Computed values

gaseous Ga(OH)(Me-amd)2⁺, doublet, cation of: bis(N,N'-dimethylacetamidinato)(hydroxo)gallium by ωB97X-D3(BJ) => largest nitrogen–gallium–oxygen bond angle 134 °